Computed values

| Compound | Space group | Method | Electrons per atom (filled shells, Mn 3d) | Band centre from the Fermi level (filled shells, Mn 3d) [eV] | Electrons per atom (filled shells, Pt 5d) | Band centre from the Fermi level (filled shells, Pt 5d) [eV] | Electrons per atom (filled shells, Al 3p) | Band centre from the Fermi level (filled shells, Al 3p) [eV] |
|---|---|---|---|---|---|---|---|---|
| MnPt<sub>12</sub>Al<sub>3</sub> | P4/mmm, no. 123 | DFT (r2SCAN) | 5.5 | -2.87 | 9.0 | -3.60 | 2.1 | -5.06 |